Calculated properties

compound & symmetry & functional & largest site-resolved magnetic moment [Bohr magnetons] & μ_0M_s [T] & magnitude of the spin polarisation P at the Fermi energy [%] \\
\hline
La3GaGe3 & Imm2, orthorhombic & DFT (r2SCAN) & 0.14 & 0.06 & 8 \\